Calculated properties

- TaTi$_2$NbO$_8$ (Pmmm, orthorhombic): LAK (remark: doubtful: it includes the strain energy of another functional's geometry) energy of mixing from TaNb3O8 and TaTi3O8 in the Pmmm structure -18.48 meV/atom